DFT-PBEsol run on AlTe (Fm-3m) finished: density of states within about 0.4 eV of the Fermi level = 0.382 states/eV per atom
DFT-r2SCAN run on HfSi₂V₂Zr (I4mm), on the lattice of HfZrNb2Si2 finished: calculated band gap = 0.00 eV